Simulation summary

r2SCAN meta-GGA predicts that a Ga atom (bonded to 4 O; 2.48 Å from the defect) at interstitial H (charge -1; as a hydroxyl; nearest metals Ga at 2.3 Å, Ga at 2.5 Å, Ga at 2.5 Å, Ga at 2.9 Å and In at 3.3 Å) in amorphous phase of In-Ga-Zn-O with 1:4:1 cation stoichiometry (remark: not checked against measurements; a learned potential made the glass; metals trap two of the electrons, and in HSE06 such forms are almost never as stable as charge +1; includes a lasting rearrangement of the glass; without the cell's charged background, about 0.2 eV higher per unit of positive charge; with the core hole its sign may differ) has a Ga 1s XPS binding energy shift (initial-state approximation) referenced to the mean of all Ga sites in the defect-free film of 0.45 eV and a Ga 1s binding energy shift without final-state effects, relative to the same atom in the absence of the defect of 0.12 eV.
r2SCAN meta-GGA gives a Ga atom (bonded to 4 O; 2.46 Å from the defect) at an O vacancy holding two H (charge 0; as two H on metals; the missing O was bonded to 3 Ga; nearest metals Ga at 1.6 Å, Ga at 2.0 Å, Ga at 2.1 Å, Ga at 3.0 Å and Ga at 3.6 Å) in amorphous form of Ga2O3 (remark: not checked against measurements; a learned potential made the glass; with the core hole its sign may differ) a Ga 1s XPS binding energy shift (initial-state approximation) referenced to the mean of all Ga sites in the defect-free film of 0.24 eV and a Ga 1s binding energy shift without final-state effects, relative to the same atom in the absence of the defect of 0.00 eV.
r2SCAN meta-GGA predicts that a Ga atom (bonded to 4 O and 1 H; to 5 O without the defect; 1.93 Å from the defect) at interstitial H (charge -1; as H on metal; nearest metals Ga at 1.6 Å, Ga at 1.9 Å, Ga at 2.6 Å, Ga at 2.9 Å and Ga at 3.0 Å) in In-Ga-O in the amorphous phase (In:Ga at. ratio 1:5) (remark: not checked against measurements; a learned potential made the glass; usually not the lowest form at this charge; without the cell's charged background, about 0.2 eV higher per unit of positive charge; with the core hole its sign may differ) has a Ga 1s XPS binding energy shift (initial-state approximation) referenced to the mean of all Ga sites in the defect-free film of 0.20 eV and a Ga 1s binding energy shift without final-state effects, relative to the same atom in the absence of the defect of -0.10 eV.